r2SCAN-D4//ωB97X-D3(BJ) run on the gas-phase dissociative ionization e⁻ + HfCl3(OiPr) → HfCl3⁺ + OiPr + 2 e⁻ (remark: not checked against measurements) finished: E_th (thermochemical, 0 K) = 13.08 eV
ωB97M-V/SMD//B3LYP-D4 run on the aqueous cleavage of the Si-O bond of Si(OSiH3)2F-OSiH3 (a cluster model of SiO2) by H2SO4, 3 further explicit waters, etchant at 1 mol/L, its parts already together, associative path (remark: this method missed its lab check) finished: Gibbs energy of activation at 25 °C taken as the largest increase from the reactants or any preceding minimum = 75.4 kJ/mol, log10 of the pseudo-first-order Eyring rate constant per bond in s⁻¹ at 25 °C and 1 mol/L preassociated etchant = -0.4
PBE0-D3(BJ)/SMD//B3LYP-D4 run on reaction in which Cl2 oxidizes the Si-Si bond of the silicon model cluster Si(SiH3)F2-SiH3 in water, 3 additional H2O treated explicitly, etchant at 1 mol dm⁻³, oxidation in one elementary step as an alternative to the lowest route found (remark: this method missed its lab check) finished: Gibbs energy of activation at 25 °C taken as the largest increase from the reactants or any preceding minimum = 58.4 kJ/mol
r2SCAN+rVV10 run on bare AlN(10-10), surface N atom (bonded to 3 Al, and to Ga of the adsorbate; 0.1 Å above the adsorbate-free surface's top heavy atom; one of 2 alike) beside reacted GaMe3 (split into CH3Ga (on Al and N) and 2 × CH3 (on Al)), coverage 1.08 per nm² (remark: other products may be lower) finished: minimum N–Al bond length = 1.87 Å, N-Al bond length (max) = 1.94 Å, surface–adsorbate N–Ga bond length = 1.96 Å
r2SCAN with a full core hole run on a-InGaZnO (In:Ga:Zn = 1:3:6), O atom (neighbours Ga at 1.79 Å (which has 4 O), Ga at 1.82 Å (4 O), Zn at 2.34 Å (5 O)), defect-free, melt-quenched sample 2, broadened by 1 eV, energy scale aligned to the experimental peak of ZnO (remark: such values missed their lab check; a learned potential made the glass) finished: photon energy at which the O K-edge absorption cross section first reaches 0.25 Mb = 532.07 eV, O K-edge XAS centroid (528–548 eV) = 538.69 eV, O K-edge XAS peak position (1st of 3 peaks) = 534.5 eV, absorption peak position E_peak at the O K edge (peak 2 of 3) = 540.0 eV, hν at O K-edge XAS peak 3 of 3 = 545.3 eV
PBEsol ΔSCF on r2SCAN geometries run on amorphous SiO2 sandwiched between W(110) electrodes with 1.8 additional O atoms/nm², mean line of the regular W atoms inside the electrode in a stack (remark: one small model of the interface; the stack has a lower, rebuilt form) finished: W 4f7/2 CEBE (zero at E_F, scale calibrated to one measured line) = 31.15 eV
PBE0-D3(BJ)//ωB97X-D3(BJ) run on gas-phase dissociative electron attachment e⁻ + SnMe(NMe2)2 → Sn(NMe2)2 + CH3⁻ (remark: not checked against measurements) finished: E_th (thermochemical, 0 K) = 1.06 eV
r2SCAN+rVV10 run on layered hexagonal (held flat) Al0.75Sc0.25N with Y on 8.33% of the cation sites, clamped to the wurtzite phase's (0001) plane at +1% biaxial strain, one quasi-random Al32Sc12Y4N48 cell (remark: the same calculation in HSE06 missed its lab check) finished: calculated VBM–CBM gap (counting any defect levels) = 1.82 eV
optB88-vdW//r2SCAN+rVV10 run on wurtzite CoO(0001) with 5.7 bridging OH per nm² (a model of cobalt's native oxide), reaction OH* + aniline → NHPh* + H2O, 1.40 nm² cell (remark: not checked against measurements; this method nearly closes the oxide's gap) finished: E(adsorbed products) − E(separated reactants) = -0.85 eV, overall reaction energy, separated reactants to separated products = -0.08 eV, energy of desorption of the volatile product = 0.77 eV
PBEsol (partly with r2SCAN force constants) + T-matrix and Boltzmann transport run on sapphire (aluminum oxide), Al-site Pt (Pt_Al), q = +1, defect density 1×10²⁰ cm⁻³, without phonon-carrier scattering, orientational average (remark: the same calculation in r2SCAN missed its lab check on dopants that give free carriers; the defect's scattering is probably a little low) finished: κ_L (300 K, boundary MFP 20 nm) = 10.2 W m-1 K-1, κ_L (300 K, boundary MFP 100 nm) = 14.8 W m-1 K-1, κ_L (300 K, boundary MFP 1000 nm) = 20.1 W m-1 K-1
rev-vdW-DF2 run on bare Ni(111), ordered monolayer of the thiol C4H10S (R-SH → RS* + ½ H2, R = butyl), 3.85 molecules per nm², 1 per cell (remark: not checked against measurements) finished: ΔE_rxn per molecule (vs uncoated surface + gas, negative if favourable) = -1.93 eV, reaction energy per unit area relative to the uncoated surface and gas-phase molecules (negative = favorable) = -7.4 eV/nm², substrate workfunction (WF) before SAM deposition = 5.37 eV
HSE06 on r2SCAN geometries run on trigonal ditantalum nitride (Ta2N) [P-31m], Al diffusion via vacancies, on the Ta sublattice, in a pair with one Ta vacancy (remark: not checked against measurements; a hybrid on so coarse a k-mesh is unreliable in a metal; activation energies built on it missed their lab check) finished: migration barrier within the (001) plane = 3.72 eV
binary-encounter-Bethe (BEB) theory on Hartree-Fock orbitals with an ωB97M-V threshold run on gaseous AlF3(NCMe), name: (acetonitrile)trifluoroaluminium (remark: not checked against measurements; its ionization threshold is unsure) finished: Maxwellian EII rate coefficient at kT_e = 2 eV = 4.1e-17 m³/s, Maxwellian EII rate coefficient at kT_e = 3 eV = 5.9e-16 m³/s, Maxwellian EII rate coefficient at kT_e = 5 eV = 6.2e-15 m³/s, Maxwellian EII rate coefficient at kT_e = 10 eV = 4.7e-14 m³/s
HSE06 hybrid DFT run on wurtzite gallium nitride [P63mc], interstitial N (N_i), charge 0, spin 1/2, about Cs symmetry, nucleus: Ga with 4 N at 1.88 to 1.94 Å, 1.88 Å from the atom with the most spin (remark: the isotropic part lacks core polarization) finished: ⁶⁹Ga isotropic hyperfine coupling = -76.8 MHz, b(⁶⁹Ga) (axial hf term, A∥ = a + 2b) = -1.87 MHz
CCSD(T)//ωB97X-D3(BJ) run on gaseous SiEt, name: ethylsilicon finished: adiabatic EA = 0.90 eV
harmonic transition-state theory on optB88-vdW//rev-vdW-DF2 run on the reaction CH3NHCH2* → CH3NHCH* + H* on Ni-terminated δ-Ni2Si(100) (axes b < a < c) (remark: the same calculation in rev-vdW-DF2 missed its lab check on barriers) finished: log10 of the forward rate constant in s⁻¹ at 200 °C = 5.6, log10 of the forward rate constant in s⁻¹ at 300 °C = 7.0, log10 of the forward rate constant in s⁻¹ at 400 °C = 8.0, lg(k_rev/s⁻¹) at 300 °C, site-normalised, unit coverages = 9.2
r2SCAN meta-GGA run on a-InGaZnO (In:Ga:Zn = 3:1:1), Ga atom (bonded to 4 O; to 5 O without the defect; 2.75 Å from the defect) at interstitial H (charge -1; as H on metal; nearest metals In at 1.9 Å, In at 1.9 Å, Ga at 2.7 Å, Zn at 3.0 Å and Zn at 3.0 Å) (remark: not checked against measurements; a learned potential made the glass; usually not the lowest form at this charge; includes a lasting rearrangement of the glass; without the cell's charged background, about 0.2 eV higher per unit of positive charge; with the core hole its sign may differ) finished: initial-state gallium 1s core-electron binding energy minus its mean value in the film without defects = 0.17 eV, initial-state Ga 1s core-level binding energy shift relative to the same atom in the defect-free structure = 0.01 eV
r2SCAN+rVV10 run on bare Cu(111), tricarbonyl(cycloheptatriene)molybdenum adsorbed, 0.88 nm² cell (remark: the adsorbed molecule has a nearly broken bond) finished: adsorption energy for molecular (undissociated) adsorption, negative if favourable = -1.42 eV
ωB97X-D3(BJ) run on the product complex of the gas-phase ligand exchange MoO2F2 + Zn(C2H5)2 → MoO2(C2H5)F + Zn(C2H5)F, singlet finished: S − S(separated reactants) at 298 K and 1 bar = -172.4 J/(mol K), d(O–Zn) of the additional bond between the reactants = 2.05 Å, Mayer bond index of the additional O–Zn bond joining the two reactants = 0.36, total Hirshfeld charge of the reactant 1 fragment = -0.32 e
r2SCAN ΔSCF on r2SCAN+rVV10 geometries run on clean RuAl(110), O atom (bonded to C) of intact adsorbed Co(CO)3(NO), at a coverage of 1.00/nm² (remark: not checked against measurements; at best metastable, as a reacted form is lower; a charge-transfer final state, so the main line may lie higher) finished: O 1s XPS chemical shift referenced to O bonded to C in the free Co(CO)3(NO) molecule after addition of the adsorbate-free surface's work function = -2.89 eV, final-state term of ΔBE(O 1s) vs. O bonded to C in gas-phase Co(CO)3(NO), after adding the work function Φ of the adsorbate-free surface = -2.39 eV
r2SCAN meta-GGA run on zincblende gallium phosphide [F-43m] finished: separation between the phosphorus atom and each of its 4 nearest gallium atoms = 2.37 Å, force constant k of the P–Ga stretch (4 nearest Ga atoms) = 6.4 eV/Å²
r2SCAN+rVV10 run on amorphous WO3 with 4.1 OH per nm² (a model of tungsten's native oxide), reaction O-H* + MoCp2H2 → O-MoH(C5H5)2* + H2 (MoCp2H2 = bis(cyclopentadienyl)dihydridomolybdenum), 1.46 nm² cell (remark: this method missed its lab check on barriers; from a constrained structure, not a true saddle; its electronic state is in doubt; one patch of a glass that a learned potential made) finished: activation energy from the adsorbed state = 2.49 eV, TS energy relative to separated reactants = 1.14 eV
r2SCAN meta-GGA run on polar orthorhombic (Pca21) ZrO2 with Ge on 6.25% of the cation sites, biaxially strained (+2%) (111) film, one Zr30Ge2O64 special quasi-random supercell, monodomain state, direction 1 the long axis and direction 3 the polar axis, with P measured from fluorite (remark: not checked against measurements; the polar phase is strongly distorted) finished: 33 component of the piezoelectric stress tensor e = -2.18 C/m², 31 component of the piezoelectric stress tensor e = -3.36 C/m², 32 component of the piezoelectric stress tensor e = -2.56 C/m², 15 component of the piezoelectric stress tensor e = -0.52 C/m², 24 component of the piezoelectric stress tensor e = 1.03 C/m²
r2SCAN meta-GGA run on V_N near the Si4O5N2/Si(001) interface, 4.1 Å deep in the a-Si4O5N2 layer measured from interface 1, bonded to 3 Si (remark: one site in one model; a metastable level in HSE06; the defect moves or rebonds away from this site; the same calculation in HSE06 missed its lab check) finished: energy of the 0/-1 charge transition level above the valence-band maximum of silicon = 0.65 eV
r2SCAN meta-GGA run on diamond cubic silicon, Zn–Fe complex (Zn_Si–Fe_i), total magnetic moment 4 μB for q = 0 and 3 μB for q = -1 (remark: such values missed their lab check) finished: ΔE_rel at q = 0, initial geometry q = -1 = 0.07 eV, S (q = 0, from the q = -1 geometry) = 3.6, effective mode energy in charge state 0, one-dimensional 0/-1 configuration coordinate = 18 meV, ΔE_rel at q = -1, initial geometry q = 0 = 0.07 eV, S (q = -1, from the q = 0 geometry) = 3.9, effective mode energy in charge state -1, one-dimensional 0/-1 configuration coordinate = 19 meV
GGA-PBEsol run on antipolar orthorhombic Pbca Hf0.5Zr0.5O2 with cation fractions of 3.12% indium and 3.12% tantalum, unstressed, disorder represented by a single Hf15Zr15InTaO64 quasirandom cell (remark: not checked against measurements) finished: shortest cell edge in the pseudocubic setting = 5.005 Å, middle pseudocubic lattice parameter = 5.059 Å, longest pseudocubic lattice parameter = 5.231 Å
PBEsol ΔSCF on r2SCAN+rVV10 geometries run on clean MgO(100), In atom (bonded to 3 C, and to O of the surface) of intact adsorbed InMe3, at a coverage of 0.71/nm² (remark: not checked against measurements) finished: binding-energy shift ΔE_B of the In 3d5/2 peak from In with 3 C neighbours in trimethylindium vapour = -2.04 eV
PBEsol ΔSCF on r2SCAN+rVV10 geometries run on OH-terminated α-cristobalite SiO2(101) bearing 4.9 single Si–OH groups per square nanometer, surface O atom (bonded to H and Si, and to Nb of the adsorbate; donating an H bond to O; level with the adsorbate-free surface's top heavy atom) beside intact adsorbed NbF5, at a coverage of 0.61/nm² (remark: its lab check passed, but had no case like this) finished: O 1s BE (vs. E_vac of the adsorbate-free surface, one-point calibration to experiment) = 539.52 eV, O 1s core-level shift with respect to the substrate line = 1.58 eV
ωB97M(2)//PBE0-D3(BJ) run on gas-phase reaction RuF5 → RuF4 + F (remark: not checked against measurements) finished: bond dissociation enthalpy at 298 K = 257.2 kJ/mol
rev-vdW-DF2 run on TaH3Cp2 adsorbed on Si-terminated TaSi2(10-12) (remark: this method missed its lab check) finished: adsorption energy E_ads (negative = bound) = -1.38 eV, formation energy referenced to solid Ta and gas-phase CH4 and H2 = 9.50 eV
r2SCAN on HSE06 geometries run on m-hafnia, Hf-site Ti (Ti_Hf), charge +1, spin 1/2, about C1 symmetry, nucleus: Hf with 7 O at 2.03 to 2.23 Å, 2.23 Å from the atom with the most spin (remark: hardly checked against measurements for such a metal; the isotropic part lacks core polarization) finished: Hf-177 isotropic HFCC = -13.8 MHz, dipolar ¹⁷⁷Hf hyperfine coupling constant T (A∥ = a_iso + 2T) = -0.52 MHz
detailed balance with unit sticking on optB88-vdW//rev-vdW-DF2 run on IrF4 adsorbate on IrSi(011) with Si termination, indexed with axes b < a < c (remark: the same calculation in rev-vdW-DF2 missed its lab check on binding energies; some starts fell apart, so it may be short-lived) finished: log10 of the rate constant for desorption in s⁻¹ at 200 °C = -31.3, log10 of the rate constant for desorption in s⁻¹ at 300 °C = -22.9, log10 of the rate constant for desorption in s⁻¹ at 400 °C = -17.0